First-principles data

The complex formed by nitrogen-site oxygen and aluminum-site zirconium in aluminum nitride (AlN) (charge state +1, total spin 1/2, point group approx. Cs) was studied in PBEsol on HSE06 geometries, where its total spin-up minus spin-down population of the Al atoms equals 0.18 electrons, its total spin-up minus spin-down population of the N atoms equals 0.18 electrons, its total spin-up minus spin-down population of the O atoms equals 0.07 electrons and its total spin-up minus spin-down population of the Zr atoms equals 0.58 electrons.